First-principles data

According to LDA, CsAg2CdF5 (Immm) has a ΔHf of -1.80 eV/atom.
According to MACE-MPA-0 (machine-learned potential), Zr2AgAuHg4 (Amm2) (remark: doubtful: it relaxed to a cell whose proportions differ from the given one's by over 8%) has a ΔHf of -0.13 eV/atom.
At the r2SCAN+rVV10 level, Mo2SSe3 (P-1) shows a ΔHf of -0.71 eV/atom.
At the LDA level, YGe2 (P6/mmm) (remark: doubtful: it includes the strain energy of another functional's geometry) shows a ΔHf of -0.57 eV/atom.
At the PET-OMAD-S (machine-learned potential) level, HgMgS2 (R3m) shows a ΔHf of -0.80 eV/atom.
At the AM05 level, PbCdSn2S4 (I4/mmm) shows a ΔHf of -0.49 eV/atom.
At the GGA-PBEsol level, Ni2FeCo (I-4m2) shows a ΔHf of -0.02 eV/atom.
At the HSE06+D3(BJ) level, Ga3Se2S (P3m1) shows a ΔHf of -0.71 eV/atom.
At the PET-OMAD-S (machine-learned potential) level, Rb2Cu2STe (Amm2) shows a ΔHf of -0.60 eV/atom.
According to GGA-PBEsol, MnAu8Cu2 (C2/m) has a ΔHf of -0.03 eV/atom.
At the HSE level, Cd4STe3 (R3m) (remark: doubtful: it includes the strain energy of another functional's geometry) shows a ΔHf of -0.59 eV/atom.
According to GGA-PBEsol, PtCuSn6 (R-3) has a ΔHf of -0.12 eV/atom.
According to r²SCAN, ZnIr2Ge (Fm-3m) has a ΔHf of -0.20 eV/atom.
At the GGA-PBEsol level, Fe3Cu (Cmcm) shows a ΔHf of 0.16 eV/atom.
According to SCAN, 1T-platinum diselenide (P-3m1) (remark: doubtful: it includes the strain energy of another functional's geometry) has a ΔHf of -0.51 eV/atom.
According to r²SCAN, Be2Mg5ZnS8 (C2) has a ΔHf of -1.43 eV/atom.